Simulation summary

[r2SCAN+rVV10] C14H10F6N2 [P-1, triclinic]: mean Bader atomic volume of carbon = 8.0 Å3, mean Bader atomic volume of hydrogen = 6.6 Å3, mean Bader atomic volume of nitrogen = 21.8 Å3, mean Bader atomic volume of fluorine = 14.3 Å3
[r2SCAN+rVV10] Na2Ga2Te3S [C2]: mean Bader atomic volume of sodium = 10.9 Å3, mean Bader atomic volume of gallium = 16.3 Å3, mean Bader atomic volume of tellurium = 49.4 Å3, mean Bader atomic volume of sulfur = 35.5 Å3
[r2SCAN+U] Lu2CuPo2O6(SO4)2 [P-1]: mean Bader atomic volume of lutetium = 11.9 Å3, mean Bader atomic volume of copper = 9.2 Å3, mean Bader atomic volume of polonium = 20.7 Å3, mean Bader atomic volume of sulfur = 3.5 Å3, mean Bader atomic volume of oxygen = 15.3 Å3
[r²SCAN] V3W3Cr [P-1]: mean Bader atomic volume of vanadium = 11.2 Å3, mean Bader atomic volume of tungsten = 17.7 Å3, mean Bader atomic volume of chromium = 12.3 Å3
[r2SCAN+rVV10] NaTl2YCl6 [P2_1/c, monoclinic]: mean Bader atomic volume of sodium = 8.8 Å3, mean Bader atomic volume of thallium = 31.4 Å3, mean Bader atomic volume of yttrium = 13.7 Å3, mean Bader atomic volume of chlorine = 32.4 Å3
[r²SCAN] In6S7 [P21/m]: mean Bader atomic volume of indium = 19.0 Å3, mean Bader atomic volume of sulfur = 27.2 Å3
[r²SCAN] LaAu2Al4Si [P4/nmm, tetragonal]: mean Bader atomic volume of lanthanum = 21.9 Å3, mean Bader atomic volume of gold = 35.2 Å3, mean Bader atomic volume of aluminum = 8.3 Å3, mean Bader atomic volume of silicon = 27.8 Å3
[r²SCAN] Sc5Ge3S [P6_3/mcm, hexagonal]: mean Bader atomic volume of scandium = 11.7 Å3, mean Bader atomic volume of germanium = 30.9 Å3, mean Bader atomic volume of sulfur = 20.9 Å3